reaction Mo(CH2CHCH2)Cp(CO)2* → Mo(CH2CHCH)Cp(CO)2* + H* on Mo(110) precovered with 2.9 CH2CHCH2 per nm², 1.75 nm² of surface per periodic cell; RPBE//rev-vdW-DF2 (remark: the layer rearranges into a higher form than its reference, and a lower one may exist; an adsorbed state may be short-lived; the search may have missed a lower arrangement of the layer; only an estimate, as no saddle converged; the reactant is unbound in this method, so this means little); activation barrier from the adsorbed reactant 0.33 eV
AlH2Cl* → AlHCl* + H* on Ru(0001); optB88-vdW//rev-vdW-DF2 (remark: the same calculation in rev-vdW-DF2 missed its lab check); activation barrier from the adsorbed reactant 0.08 eV; energy of the transition state relative to the gas-phase reactant -3.36 eV
the reaction Ta(CH3CH(CH2)CH3)(CH3)3Cl* → Ta(CH3C(CH2)CH3)(CH3)3Cl* + H* on Al-terminated Al3Ta(110); optB88-vdW//rev-vdW-DF2 (remark: the same calculation in rev-vdW-DF2 missed its lab check; further bonds break past the saddle); activation barrier from the adsorbed reactant 1.04 eV
reaction cyclo[CCH2CHCHCHCHCHCH]* → CH2CCHCHCHCHCHCH* on Al-terminated θ-CuAl2(001); rev-vdW-DF2 (remark: this method missed its lab check); activation barrier from the adsorbed reactant 1.23 eV
the reaction CH2CHCHCH* → CH2CHCHC* + H* on Rh(111); rev-vdW-DF2 (remark: this method missed its lab check); activation barrier from the adsorbed reactant 0.39 eV
dissociation of adsorbed SiHI3 into adsorbed SiHI2 and adsorbed I on the Ru/Si-terminated (110) surface of CsCl-type RuSi; RPBE//rev-vdW-DF2 (remark: it probably has a faster way to split; DFT didn't follow the whole path; the reactant is unbound in this method, so this means little); activation barrier from the adsorbed reactant 0.22 eV
the reaction AlH2(Me-amd)* → AlH2* + Me-amd* on Al/Ir-terminated IrAl(110), Me-amd: N,N'-dimethylacetamidinate; optB88-vdW//rev-vdW-DF2 (remark: the same calculation in rev-vdW-DF2 missed its lab check; a bond is so stretched that an adsorbate may be little more than its pieces; the barrier may be far too high, as the path may not begin at the reactant's lowest pose; DFT didn't follow the whole path); activation barrier from the adsorbed reactant 1.71 eV
the reaction SiIN(C(CH3)(NCH3))(CH3)* → SiN(C(CH3)(NCH3))(CH3)* + I* on Si-terminated NiSi2(111); rev-vdW-DF2 (remark: this method missed its lab check); activation barrier from the adsorbed reactant 0.24 eV
the reaction SiF2I* → SiFI* + F* on Si-terminated C54-TiSi2(111); rev-vdW-DF2 (remark: this method missed its lab check); activation barrier from the adsorbed reactant 0.50 eV
PF2* → PF* + F* on Ir(111); optB88-vdW//rev-vdW-DF2 (remark: the same calculation in rev-vdW-DF2 missed its lab check); activation barrier from the adsorbed reactant 1.00 eV
SiHCH2CHCH2* → SiCH2CHCH2* + H* on Co/Si-terminated CoSi2(110); r²SCAN+rVV10//rev-vdW-DF2 (remark: the same calculation in rev-vdW-DF2 missed its lab check; the surface itself rearranges; the saddle has no imaginary mode on a rigid slab); activation barrier from the adsorbed reactant 0.70 eV
CH3CHO(ads) → CH3CO(ads) + H(ads) on Ni-terminated δ-Ni2Si(100) (axes b < a < c); r²SCAN+rVV10//rev-vdW-DF2 (remark: the same calculation in rev-vdW-DF2 missed its lab check); activation barrier from the adsorbed reactant 0.05 eV; energy of the transition state relative to the gas-phase reactant -1.04 eV